{"compound": "amorphous In-Ga-O (In:Ga = 3:1)", "method": "HISS", "remark": "a learned potential made the glass; larger cells give narrower gaps", "calculated band gap with tail states [eV]": 3.22}
{"compound": "amorphous Ga2O3", "method": "HSE06 hybrid DFT", "remark": "a learned potential made the glass; this method's gaps are too narrow, to judge by measurements; larger cells give narrower gaps", "calculated band gap with tail states [eV]": 3.57}
{"compound": "amorphous Ga-Zn-O (Ga:Zn = 1:2)", "method": "G₀W₀@r²SCAN", "remark": "a learned potential made the glass; larger cells give narrower gaps", "calculated band gap with tail states [eV]": 3.38}
{"compound": "amorphous In-Ti-O (In:Ti = 5:1)", "method": "r2SCAN meta-GGA", "remark": "a learned potential made the glass; not checked against measurements; this method's gaps are too narrow, to judge by measurements on In-Ga-Zn oxides; larger cells give narrower gaps", "calculated band gap with tail states [eV]": 1.72}
{"compound": "amorphous In-Ga-O (In:Ga = 2:1)", "method": "HSE06 hybrid DFT", "remark": "a learned potential made the glass; this method's gaps are too narrow, to judge by measurements; larger cells give narrower gaps", "calculated band gap with tail states [eV]": 2.44}
{"compound": "amorphous InGaZnO with metal composition In:Ga:Zn = 5:1:6 in atomic ratio", "method": "DD-RSH-CAM (Thomas-Fermi range)", "remark": "a learned potential made the glass; this method's gaps are too wide, to judge by measurements; larger cells give narrower gaps", "calculated band gap with tail states [eV]": 3.73}
{"compound": "amorphous In-Si-O (In:Si = 14:1)", "method": "DD-RSH-CAM (Thomas-Fermi range)", "remark": "a learned potential made the glass; not checked against measurements; this method's gaps are too wide, to judge by measurements on In-Ga-Zn oxides; larger cells give narrower gaps", "calculated band gap with tail states [eV]": 3.52}
{"compound": "amorphous InGaZnO4 of low density (5.53 g/cm³)", "method": "DD-PBE0", "remark": "a learned potential made the glass; larger cells give narrower gaps", "calculated band gap with tail states [eV]": 3.63}